Compound	Symmetry	Theory	Atomic volume [Å³/atom]
cubic Zn-Sm-Nd compound Zn₂SmNd	Fm3̄m	r²SCAN	25
tetragonal zinc lead phosphide (Zn₂PbP₂)	P4̄m2	vdW-DF-cx	19